Computed values

RhPd8 (I4/mmm)
functional: r²SCAN+SOC
average volume per atom: 14.8 Å3/atom